Formula	Space group	Case	Functional	Remark	Result
Hf5Mn4Fe	P4/mmm	-	DFT (r2SCAN)	-	net magnetization 1.0 μ_B/atom
tungsten diphosphide	C2/m, #12	scandium-for-tungsten substitution, 8.33% Sc	DFT (r2SCAN)	-	a 8.554 angstrom; b-axis length 3.213 angstrom; unit-cell parameter c 7.473 angstrom; average distance from the dopant site to its 11 nearest neighbors 2.753 angstrom; ΔV/V (per-atom volumes) 1.565 %
AlB3N4	P-43m, #215	neutral aluminum vacancy, 64-atom cell, from the pure elements	PET-OMat-S (machine-learned potential)	-	E_f 6.7 eV
CuNiZr2(001)	P21/m, #11	11.9 Å film	HSEsol+SOC	doubtful: it includes the strain energy of another functional's geometry	specific surface energy 2.2 J/m2
RbCs3OBr2	Immm, #71	-	DFT (PBEsol)	-	average volume per atom 40 Å3/atom
Rh2W	Pnma, #62	-	PET-OMAD-S (machine-learned potential)	without LO-TO splitting	highest phonon wavenumber at q = 0 (without LO–TO splitting) 248 cm⁻¹
Zn2Ca3Ge4(110)	C2/m, #12	11.7 Å film	r2SCAN+SOC	-	work function φ 3.2 eV
PdSrP	P-6m2, #187	neutral hydrogen interstitial, 24-atom cell	DFT (PBEsol)	doubtful	DOS within ~0.4 eV of E_F 0.384 states/eV per atom
Ca3AuIn3Ge2	P31m	neutral H interstitial, 27-atom cell	DFT (r2SCAN)	-	maximum host-atom displacement Δr_max 0.125 angstrom
Au2CuSn	R3m	-	hybrid DFT (HSE06)	-	bulk elastic modulus 90 GPa
PdBaCl4	Pbcn, #60	-	PBEsol+DMFT	-	maximum dynamically screened moment of a d shell in the paramagnetic state 0.025 Bohr magnetons; maximum equal-time d-shell moment 0.807 Bohr magnetons
Pt4HfS4Se6	Cm, #8	two-dimensional (2D) nanosheet, 1 layer	rVV10	-	average electron effective mass 0.53 mₑ
TaLaGe(100)	P4/nmm, #129	6.1 Å film	r2SCAN+SOC	doubtful: it includes the strain energy of another functional's geometry	specific surface energy 1.6 J/m2
RhRbCs3O4	Cm, #8	-	hybrid DFT (HSE06)	-	net magnetization 0.3 μ_B/atom
SnSi6Ge7	Cm	C substituting for Ge (site 7 of 7), 1 in 21	MS-PBEl	-	calculated maximum bandgap in the neighbourhood of the Fermi energy 0.482 eV; calculated HOMO-LUMO energy gap ΔE_HL 0.482 eV
La6Rh2CoAu	R3	Pt substituting for Rh (next to 1 Au and 6 La), 1 in 8	PET-OMat-S (machine-learned potential)	-	energy of substitution -0.7 eV
ScHf2NbO8	I-4	neutral Sc-on-Hf antisite (8-fold site), 24-atom cell	BEEF-vdW	-	total magnetization of the cell 0.921 Bohr magnetons; maximum local spin moment 0.080 Bohr magnetons
PdSr2(100)	I4/mcm, #140	7.4 Å film	r2SCAN+D3(BJ)-ATM	-	specific surface energy 0.4 J/m2
CrLaS3(001)	Pnma, #62	13.0 Å film	hybrid DFT (HSE06)	-	mean nearest-neighbour (NN) spacing 2.513 angstrom; z_max − z_min of the slab's atomic positions 12.25 angstrom; minimum distance between any two atoms 2.403 angstrom
Fe4Pt3Re	Fmm2, #42	-	DFT (PBEsol)	not the ground state; doubtful	E_form -0.1 eV atom⁻¹
Pd4AuIn	C2/m	(100) surface, 12.6 Å film	hybrid DFT (HSE06)	-	work function φ 4.5 eV
V2Nb3N5	P-6m2, #187	-	DFT (r2SCAN)	-	a 2.878 angstrom; unit-cell parameter c 13.91 angstrom
NbHfLaN3	P21/m, #11	-	SevenNet-l3i5 (machine-learned potential)	-	average volume per atom 13 Å3/atom
Zn2Cd3S5	Cm, #8	gallium-for-cadmium substitution (site 2 of 3), 1 in 9	hybrid DFT (HSE06)	doubtful: it includes the strain energy of another functional's geometry	energy of substitution 1.1 eV
InAuTe2	Pccm, #49	-	r2SCAN+D3(BJ)	-	average volume per atom 33 Å3/atom
zeta-niobium pentoxide	-	lanthanum-for-niobium substitution, 1 in 8	DFT (r2SCAN)	-	calculated HOMO-LUMO energy gap ΔE_HL 1.140 eV
SnPt2U	P63/mmc, #194	-	rVV10	-	DOS within ~0.4 eV of E_F 1.314 states/eV per atom; spin polarization around the Fermi energy 43.84 %; maximum local spin moment 1.812 Bohr magnetons
Al5Pd	I4/mcm, #140	neutral nitrogen interstitial, 48-atom cell, Al-rich	DFT-LDA	doubtful: it includes the strain energy of another functional's geometry	E_f -2.4 eV
Nb3ReSe8	-	neutral Se vacancy (site 3 of 4) in a sheet, 36-atom cell, from the pure elements	PET-OMat-S (machine-learned potential)	-	E_f 2.6 eV
Al2V3C	P4132, #213	nitrogen-for-carbon substitution, 1 in 4	DFT (r2SCAN)	-	energy of substitution -1.4 eV
silver arsenate	P-43n, #218	titanium-for-arsenic substitution, 1 in 4	DFT (r2SCAN)	-	a 6.117 angstrom; average distance from the dopant site to its 4 nearest neighbors 1.833 angstrom; ΔV/V (per-atom volumes) -1.096 %
InV2	I4/mmm, #139	-	PET-OMAD-S (machine-learned potential)	-	average volume per atom 16 Å3/atom